Calculated properties

transition-state theory on optB88-vdW//r2SCAN+rVV10 predicts that FC6H4NH2 adsorbed on a-SiO2 with a surface OH coverage of 4.1 per nm² (1.45 nm² cell) (remark: not checked against measurements; one patch of a glass that a learned potential made; the slab has a lower form) has an Arrhenius activation energy of molecular desorption at 250 °C of 1.25 eV, a lg(k_des/s⁻¹), molecular desorption, T = 150 °C of 3.5, a lg(k_des/s⁻¹), molecular desorption, T = 250 °C of 6.3, a lg(k_des/s⁻¹), molecular desorption, T = 350 °C of 8.2 and a lg(k_des/s⁻¹), molecular desorption, T = 450 °C of 9.6.

r2SCAN+rVV10 on r2SCAN geometries gives interstitially incorporated Mo in amorphous TiO2 (mean over cells' lowest sites) (remark: not checked against measurements; a learned potential made the glass; charge or spin leaves the guest in some cells) a (+5/+4) charge transition level above the VBM of 2.21 eV and a (+4/+3) charge transition level above the VBM of 2.42 eV.

HSE06 (relaxed in HSE06) predicts that one N atom replacing one O atom in a-InGaZnO4 at a reduced density of 4.75 g/cm³ (at an O site originally bonded to In at 2.11 Å, In at 2.14 Å, In at 2.26 Å, Fermi level at the conduction band minimum, against ½N2 and ½O2) (remark: a learned potential made the glass; not checked against measurements, and a related check on crystals missed; one site in one model) has a formation energy in charge state +1 of 5.58 eV, a formation energy in charge state 0 of 4.51 eV and a formation energy in charge state -1 of 3.81 eV.

harmonic transition-state theory on RPBE//rev-vdW-DF2 gives the reaction Ru(C2H5)Cp(CO)2* + O* → Ru(C2H4)Cp(CO)2* + OH* on Ru(10-15) precovered with 5.9 O per nm² (1.69 nm² cell) (remark: the layer rearranges into a higher form than its reference, and a lower one may exist; the search may have missed a lower arrangement of the layer; may be too fast, as any rise to the separated fragments isn't counted) a log10 k_fwd (s⁻¹ per site, unit coverages) at 200 °C of -8.1, a log10 k_fwd (s⁻¹ per site, unit coverages) at 300 °C of -4.4 and a log10 k_fwd (s⁻¹ per site, unit coverages) at 400 °C of -1.7.

r2SCAN+rVV10 on r2SCAN geometries predicts that decohesion at a (111) layer of magnesium atoms substituting for silicon in Si (Fd-3m, cubic) (1.95 Mg per nm² or 1 per 4 primitive cells of the plane, neutral cell, cut between atomic planes 2.36 Å apart) (remark: not checked against measurements; may depend on the slab's thickness; less certain, as the guest may lift the face's reconstruction) has a relaxed ΔW_sep per Mg atom (bulk-to-surface E_seg, negative if embrittling) of -2.59 eV, a relaxed (W_sep − W_sep,pure)/W_sep,pure of -24.5 % and a relaxed cleavage energy (sum over both faces) of 2.49 J/m².

scalar-relativistic r2SCAN gives an isolated system of one neutral zinc atom and one neutral yttrium atom (lowest electronic state found, head-on collision, by centre-of-mass energy) (remark: not checked against measurements) an internuclear separation at closest approach for E = 1 eV of 2.185 Å, an internuclear separation at closest approach for E = 3 eV of 1.956 Å, an internuclear separation at closest approach for E = 10 eV of 1.643 Å, an internuclear separation at closest approach for E = 30 eV of 1.352 Å, an internuclear separation at closest approach for E = 100 eV of 1.057 Å and an internuclear separation at closest approach for E = 300 eV of 0.818 Å.

rev-vdW-DF2 gives the band of the Si-C stretch of CH2 bonded to C and Si (mixed with the skeletal bend at Si bonded to C, two Cl and N; 2 modes per cell) at the reacting site after the step N-H* + Si(nPr)Cl3 → N-Si(nPr)Cl2* + HCl on β-Si3N4(0001) with 6.0 NH2 and 6.0 NH per nm² (1.5 nm² cell) (remark: not checked against measurements; the product may have lower forms) an infrared band strength per cell for out-of-plane polarisation of 5.7 km/mol.

r2SCAN+rVV10 predicts that wurtzite GaN with 25% Zn and 25% Ti on the cation sublattice (stress-free, one quasi-random Ga24Zn12Ti12N48 cell) has an effective coordination number around Ga of 3.9, a mean bond length around Ga of 1.945 Å, an effective coordination number around Zn of 3.9, a mean bond length around Zn of 2.025 Å, an effective coordination number around Ti of 3.9 and a mean bond length around Ti of 1.920 Å.

r2SCAN+rVV10//rev-vdW-DF2 gives the CH2CHCHC/TiSi(210) adsorption system (Si-terminated surface, crystal axes chosen so that b < c < a) (remark: the same calculation in rev-vdW-DF2 missed its lab check) an E_f (vs. CH4(g), H2(g)) of 4.69 eV.

HSE06-D3(BJ)//r2SCAN+rVV10 gives an inhibitor layer of (dimethylamino)dimethyl(octyl)silane (bound by SiMe2(nOct)(NMe2) + H* → SiC10H23* + C2H7N) on amorphous Al2O3 with 7.2 OH per nm² (1.11 nm² cell) (remark: r2SCAN+rVV10 missed its lab check on layers' densities and losses; one patch of a glass that a learned potential made; the slab has a lower form) a saturated surface coverage, with filling stopped when sites run out or the energy gain per further molecule is more than 0.8 eV below that of the first of 2.7 molecules per nm².

CCSD(T)//PBE0-D3(BJ) predicts that the gas-phase reaction MgCp2(CO) → MgCp2 + CO (remark: not checked against measurements; a ligand is only loosely held) has an enthalpy of bond dissociation at 298 K of 5.0 kJ/mol.

r2SCAN+rVV10 gives a short-circuited MoN(0001)/HfO2(111)/MoN(0001) capacitor with a polar Pca2_1 film and N-terminated electrodes (6 cation planes thick, NiAs-type MoN strained to fit the film, abrupt single-domain model, polarization counted from cubic fluorite, at the interface that the polarization points toward) (remark: not checked against measurements; the electrode is strained by up to 5.9%; an electrode reconstructed) a film–electrode spacing, measured from the outermost cations to the first electrode plane of 2.16 Å, a buckling of the first electrode layer of 0.18 Å, an electrode Bader charge (half nearest the interface) of -3.43 e/nm², a Bader atomic charge averaged over the film's outermost O atoms of -1.06 e and a height of the film's outermost O atom relative to its last cation plane of 0.91 Å.

a mean-field microkinetic model on RPBE//rev-vdW-DF2 (worse than guessing on published processes) gives thermal ALD of RuAl on Al-terminated RuAl(100) from Ru(C6H6)(chd), then Al(CH3CH(CH2)CH3)3 (doses: 10 Pa for 2 s then 100 Pa for 10 s, with 5 s purges, chd: 1,3-cyclohexadiene) (remark: this model missed its lab check; growth from the precursor alone may be false; the model has no sink for the precursor's carbon, so any that stays limits growth; no growth of RuAl; that may be false, as this functional puts deposition too far uphill) a net Al atom uptake per ALD cycle at 100 °C of 0.00 atoms/nm², a net Ru atom uptake per ALD cycle at 100 °C of 0.00 atoms/nm², a net Al atom uptake per ALD cycle at 200 °C of 0.00 atoms/nm², a net Ru atom uptake per ALD cycle at 200 °C of 0.00 atoms/nm², a net Al atom uptake per ALD cycle at 300 °C of 0.00 atoms/nm² and a net Ru atom uptake per ALD cycle at 300 °C of 0.00 atoms/nm².

rev-vdW-DF2 predicts that the reaction cyclo[C(C)CCHCHCH]* → cyclo[CCCHCHCH]* + C* on Al/Ni-terminated NiAl(110) has a carbon–carbon distance in the transition structure (bond being broken) of 2.11 Å, an abs(ν_imag) at the TS, rigid slab of 225 cm-1, a Bader charge on the adsorbate in the transition state (net) of -2.91 e and a ZPE difference between transition state and initial state of -0.04 eV.

GGA-PBEsol gives monoclinic ZrO2, space group P21/c, with C substituted on 3.12% of the cation sublattice (stress-free, one quasi-random Zr31CO64 cell) (remark: not checked against measurements) a computed energy band gap (counting any defect levels) of 3.60 eV.

r²SCAN gives β-Ga2O3 (C2/m) with Ta on 4.17% of the Ga sites (1.6×10²¹ cm⁻³) (periodic array of neutral dopants, site beside 6 O, at the undoped r2SCAN lattice, no spin-orbit coupling) (remark: not checked against measurements) a Fermi level referenced to the CBM in the charged, jellium-compensated undoped cell with as many conduction electrons of 1.364 eV.